First-principles data

Compound & Method & Remark & Result & measured \\
\hline
monolayer ZrNCl on Al(111) & r2SCAN+rVV10 with HSE06 band edges & this method failed a lab check: a barrier's change between two contacts, against spectra & Schottky barrier height for electrons 0.196 eV; Schottky barrier height for holes 2.685 eV & - \\
α-Ga$_2$O$_3$ (0001)–ZrCu$_5$ interface & r2SCAN with HSE06 band edges & this method failed its lab check & Schottky barrier height for electrons 0.32 eV; Schottky barrier height for holes 4.31 eV & - \\
CoAl(110) on SiC(11−20) (4H structure) & r2SCAN+rVV10 with HSE06 band edges & - & Schottky barrier height for electrons 1.46 eV & - \\
Au on Ge(001) & r2SCAN with HSE06 band edges & - & Schottky barrier height for electrons 0.68 eV; Schottky barrier height for holes -0.03 eV & Au on Ge: Schottky barrier for electrons 0.59 eV (300 K, n-type, highest reported value), Schottky barrier for holes 0.07 eV (interface Fermi level relative to valence-band maximum) \\
YSi$_2$ (103) (I4$_1$/amd)/MoTe$_2$ (0001) (P6$_3$/mmc) & r2SCAN+rVV10 with HSE06 band edges & this method failed a lab check: a barrier's change between two metals on one substrate & Schottky barrier height for electrons 0.29 eV; Schottky barrier height for holes 0.92 eV & - \\
Tb (10-11) (P6$_3$/mmc)/Ca$_2$PI (0001) (R-3m) & r2SCAN+rVV10 with HSE06 band edges & this method failed a lab check: a barrier's change between two metals on one substrate; 4f levels left out & Schottky barrier height for electrons 0.74 eV; Schottky barrier height for holes 1.58 eV & - \\
a-Si$_2$Ta$_2$O$_9$ on a 4H-SiC substrate & r2SCAN with hybrid band edges & a learned potential made the glass; this method failed a lab check: barrier for electrons & CBO (Si$_2$Ta$_2$O$_9$ relative to 4H-SiC) 1.037 eV & - \\
O-terminated diamond (001)–HfSi interface & r2SCAN with HSE06 band edges & this method failed its lab check & Schottky barrier height for electrons 3.01 eV; Schottky barrier height for holes 2.28 eV & - \\